Task: estimate the OFR2 result for Ta4Te7S (Pm) (remark: doubtful: it includes the strain energy of another functional's geometry).
Answer: mixing energy relative to TaS2 and TaTe2 in the R3m structure -3.161 meV atom⁻¹